Simulation summary

YInGa (P3m1, #156) by AM05 -> density of states within about 0.2 eV of the Fermi energy 0.409 states/eV per atom, Fermi-surface average of vF 6.188 10⁵ m/s
BaMgAl3 (I-4m2, #119), +1% uniaxial strain along [100] by optB88-vdW -> density of states within about 0.2 eV of the Fermi energy 0.367 states/eV per atom, elastic strain energy 0.549 meV atom⁻¹, applied uniaxial stress (σ > 0 for tension) 0.681 GPa
alpha-Sn (Fd-3m), -1% biaxial strain in the (110) plane by DFT (PBEsol) -> density of states within about 0.2 eV of the Fermi energy 0.067 states/eV per atom, elastic strain energy 1.601 meV atom⁻¹, average in-plane normal stress (+ tensile, − compressive) -0.776 GPa
Ta2NbIr (Fm-3m, #225) by DFT (PBEsol) -> density of states within about 0.2 eV of the Fermi energy 0.435 states/eV per atom, Fermi-surface average of vF 3.650 10⁵ m/s
HfZrMoRh (P4mm), at 3 GPa by mBEEF -> density of states within about 0.2 eV of the Fermi energy 0.805 states/eV per atom, Fermi-surface average of vF 3.417 10⁵ m/s
Zr6CuGa (Pm-3, #200) by DFT (PBEsol) -> density of states within about 0.2 eV of the Fermi energy 0.863 states/eV per atom, Voigt–Reuss–Hill shear modulus 55.82 GPa, Young's modulus (Voigt–Reuss–Hill average) 143.4 GPa, C11 209.3 GPa, C12 61.49 GPa, C44 46.21 GPa
Zr2AuAs4 (P-4m2, #115) by DFT (r2SCAN) -> density of states within about 0.2 eV of the Fermi energy 0.208 states/eV per atom
CoAuCu (P3m1, #156), +3% biaxial strain in the (11-20) plane by r2SCAN+rVV10 -> density of states within about 0.2 eV of the Fermi energy 0.657 states/eV per atom, Fermi-surface average of vF 4.496 10⁵ m/s, degree of spin polarisation around EF -58.93 %, highest spin moment of any atom 2.075 μ_B, elastic strain energy 18.61 meV atom⁻¹, average in-plane normal stress (+ tensile, − compressive) 7.113 GPa
Y2FeZnO6 (R-3, #148), on the lattice of La2FeZnO6 by DFT (LDA) -> density of states within about 0.2 eV of the Fermi energy 0.603 states/eV per atom, degree of spin polarisation around EF -100 %, highest spin moment of any atom 1.704 μ_B
ZrNbMn2 (P4/mmm, #123) by r2SCAN+SOC -> density of states within about 0.2 eV of the Fermi energy 0.626 states/eV per atom, highest spin moment of any atom 0.660 μ_B, largest orbital moment magnitude on any atom 0.013 μ_B
RuNiCuAl3 (Amm2) by hybrid DFT (HSE06) -> density of states within about 0.2 eV of the Fermi energy 0.371 states/eV per atom
ordered TaNbGe0.5Si0.5 (P4mm, #99) by DFT (PBEsol) -> density of states within about 0.2 eV of the Fermi energy 0.494 states/eV per atom, polarization-averaged intraband plasma energy 4.503 eV, Drude ħω_p (ab-plane component) 5.028 eV, free-carrier plasma energy in the c direction 3.203 eV, ρ0λ averaged over transport directions 13.60 10⁻¹⁶ Ω m², basal-plane ρλ 11.52 10⁻¹⁶ Ω m²
W2IrNiCu2Al2 (P-4m2), on the lattice of Ti2IrNiCu2Al2 by DFT (PBEsol) -> density of states within about 0.2 eV of the Fermi energy 0.830 states/eV per atom
GdCuMnGe2 (I-4m2, #119) by DFT (r2SCAN) -> density of states within about 0.2 eV of the Fermi energy 0.390 states/eV per atom, degree of spin polarisation around EF -38.94 %, highest spin moment of any atom 7.183 μ_B
LaMg2Si2 (I4/mmm, #139) by SCAN+rVV10 -> density of states within about 0.2 eV of the Fermi energy 0.426 states/eV per atom
Co2PtPdSi2 (P4mm), +2.25% uniaxial strain along [110] by vdW-DF3-opt1 -> density of states within about 0.2 eV of the Fermi energy 0.755 states/eV per atom, elastic strain energy 4.055 meV atom⁻¹, applied uniaxial stress (σ > 0 for tension) 4.737 GPa
SrZn2As2 (I4/mmm, #139) by DFT (PBEsol) -> density of states within about 0.2 eV of the Fermi energy 0.031 states/eV per atom
LaPtCuGa (R3m, #160) by r2SCAN+rVV10 -> density of states within about 0.2 eV of the Fermi energy 0.540 states/eV per atom, Fermi-surface average of vF 5.374 10⁵ m/s
Zr4PdAu (I422, #97) by DFT (PBEsol) -> density of states within about 0.2 eV of the Fermi energy 1.037 states/eV per atom, Voigt–Reuss–Hill shear modulus 29.06 GPa, Young's modulus (Voigt–Reuss–Hill average) 81.38 GPa, C11 186.4 GPa, C12 123.4 GPa, C13 95.93 GPa
Mg2ScPd3 (P4/mmm), +3% uniaxial strain along [110], other dimensions held by r2SCAN+SOC -> density of states within about 0.2 eV of the Fermi energy 0.444 states/eV per atom, elastic strain energy 8.052 meV atom⁻¹, applied uniaxial stress (σ > 0 for tension) 4.976 GPa
LaCuPdIn (R3m, #160) by mBEEF -> density of states within about 0.2 eV of the Fermi energy 0.678 states/eV per atom, Fermi-surface average of vF 4.536 10⁵ m/s
ZnZr (P-3m1, #164) by DFT (r2SCAN) -> density of states within about 0.2 eV of the Fermi energy 0.755 states/eV per atom, Fermi-surface average of vF 3.426 10⁵ m/s, polarization-averaged intraband plasma energy 4.068 eV, Drude ħω_p (ab-plane component) 4.466 eV, free-carrier plasma energy in the c direction 3.124 eV, ρ0λ averaged over transport directions 12.95 10⁻¹⁶ Ω m²
Fe2CrCSn (P4/mmm, #123), +3% uniaxial strain along [001], other dimensions held by r2SCAN+rVV10 -> density of states within about 0.2 eV of the Fermi energy 0.681 states/eV per atom, degree of spin polarisation around EF -10.87 %, highest spin moment of any atom 2.823 μ_B
W8Hg (I4/mmm, #139) by hybrid DFT (HSE06) -> density of states within about 0.2 eV of the Fermi energy 0.550 states/eV per atom
Ba4Zn (I4/m) by BEEF-vdW -> density of states within about 0.2 eV of the Fermi energy 1.347 states/eV per atom
MoMgZn2 (P4/mmm, #123), on the lattice of MoAgZn2 by HSE12s -> density of states within about 0.2 eV of the Fermi energy 0.417 states/eV per atom, Fermi-surface average of vF 5.662 10⁵ m/s
FeGeN2 (P63/mmc, #194) by DFT (LDA) -> density of states within about 0.2 eV of the Fermi energy 0.491 states/eV per atom, degree of spin polarisation around EF -15.21 %, highest spin moment of any atom 1.453 μ_B
MnNb2Rh3 (P4/mmm, #123) by DFT (r2SCAN) (remark: not the ground state) -> density of states within about 0.2 eV of the Fermi energy 0.790 states/eV per atom, degree of spin polarisation around EF 11.00 %, highest spin moment of any atom 4.021 μ_B
CoMn7 (Fm-3m, #225), on the lattice of CoNi7 by PBEsol+SOC -> density of states within about 0.2 eV of the Fermi energy 1.453 states/eV per atom, highest spin moment of any atom 0.001 μ_B
Ti2WNi (P4/mmm) by DFT (r2SCAN) -> density of states within about 0.2 eV of the Fermi energy 0.853 states/eV per atom, Fermi-surface average of vF 3.540 10⁵ m/s
Ta3Al2 (P4/mbm) by r2SCAN+rVV10 -> density of states within about 0.2 eV of the Fermi energy 0.278 states/eV per atom
SnSiC (P-3m1), +1.5% uniaxial strain along [1-100] by revTPSS -> density of states within about 0.2 eV of the Fermi energy 0.138 states/eV per atom